Calculated properties

Compound & Space group & Method & Shear modulus (Hill average) [GPa] & Young's modulus (Hill average) [GPa] & Elastic constant C11 [GPa] & Elastic constant C12 [GPa] & Elastic constant C44 [GPa] \\
\hline
zincblende Si$_{0.5}$Ge$_{0.5}$ & F$\bar{4}$3m & LDA & 58.00 & 141.6 & 141.8 & 55.61 & 70.76 \\